Calculated properties

With DFT (r2SCAN), we obtain for Fe5Sn in P-3m1 a total spin moment M_spin with spin–orbit coupling (SOC) of 13.04 μB per formula unit.